Calculated properties

Calculations on filled skutterudite LaRu₄P₁₂ (+1% [001] uniaxial strain, lateral dimensions fixed) with PBEsol yield an average DOS within approximately ±0.4 eV of the Fermi level of 0.214 states/eV per atom, a strain energy per atom of 1.451 meV/atom and a stress along the uniaxial loading direction (positive for tension) of 3.037 GPa.
With PBEsol, we obtain for ordered GaP₀.₂As₀.₈ in R3m, no. 160 (biaxially strained by +2% in the (0001) plane) a calculated direct gap Eg,dir of 0.186 eV. As measured, unstrained GaP0.2As0.8 (alloy, F-43m) has a band gap of 1.65 eV (300 K, direct, electroreflectance).
With PBEsol, we obtain for Ag₂ZnC₄N₄S₄ in C2/c, no. 15 (uniaxial strain ε = -1.5% along [100]) (remark: doubtful: the result may have an error that comes from the set-up or the analysis) an electron band mass of 1.17 m_e.
With r2SCAN, we obtain for ordered In₀.₅Ga₀.₅Se in I222, no. 23 (biaxially strained by +3.6% in the (001) plane) a cell parameter a of 6.795 Å, a lattice parameter b of 8.227 Å, a c-axis length of 7.815 Å, a density ρ of 5.207 g/cm^3, an average nearest-neighbor distance of 2.702 Å and a minimum distance from Ga to its nearest neighbors of 2.453 Å.
With PBEsol, we obtain for B₁₂PbSi in P4/mmm, no. 123 (remark: doubtful) a directional harmonic mean hole mass ⟨1/mh*⟩⁻¹ of 0.387 m_e.
With PBE, we obtain for Au₃Fe in C2/m, no. 12 (remark: doubtful: it includes the strain energy of another functional's geometry) a formation energy from the elements of 0.16 eV atom⁻¹.
With PBE, we obtain for ordered Ge₀.₅Si₀.₅S₂ in I-4, no. 82 (uniaxial strain ε = -1.5% along [001]) a V/N of 24.2 Å³ per atom.
Calculations on Sr₂SnHfO₆ in P4/mmm, no. 123 (P = 8 GPa) with r2SCAN yield a cell parameter a of 4.037 Å, a c-axis length of 8.029 Å, a density ρ of 7.212 g/cm^3, an average nearest-neighbor distance of 2.175 Å and an average Sn-site bond length (6 nearest neighbors) of 2.011 Å.
With PBEsol, we obtain for Hf₃Si₃N₈ in P-6, no. 174 a directional harmonic mean hole mass ⟨1/mh*⟩⁻¹ of 3.573 m_e.
With PBE, we obtain for IrSn₂ in Fm-3m, no. 225 an average DOS within approximately ±0.2 eV of the Fermi level of 0.470 states/eV per atom, a mean carrier speed at the Fermi energy of 7.191 10⁵ m/s, a Hill-averaged shear modulus GH of 33.60 GPa, a VRH Young's modulus of 91.68 GPa, a C11 of 163.6 GPa and a C12 of 87.17 GPa.
With PBE, we obtain for K₄PtNiH₄ in P4/mmm, no. 123 (-3% [110] uniaxial strain, lateral dimensions fixed) a strain energy per atom of 2.312 meV/atom and a stress along the uniaxial loading direction (positive for tension) of -1.260 GPa.
With PBE, we obtain for ordered In₀.₅Ga₀.₅As in R-3m, no. 166 (biaxially strained by -0.8% in the (0001) plane) a (0001) out-of-plane strain of 1.103 %.
Calculations on AuAlAsI in R3m, no. 160 with PBE (remark: without LO-TO splitting) yield a highest Γ-point phonon frequency of 348 cm-1.
Calculations on Zr4CdAlC2 in P-6m2 with MACE-MPA-0 (machine-learned potential) yield a softest optical mode frequency at q = 0 (negative if unstable) of 56.18 cm-1.
With PBEsol, we obtain for Li₈SiO₆ (octalithium silicate) in P6₃cm, no. 185 (applied [11-20]–[1-100] shear of +4.5%) a calculated bandgap of 4.49 eV.
Calculations on PtAl₇ in Cmmm, no. 65 with PBE (remark: doubtful: the k-mesh, or the interpolation on it, may be too coarse) yield an average DOS within approximately ±0.2 eV of the Fermi level of 0.357 states/eV per atom.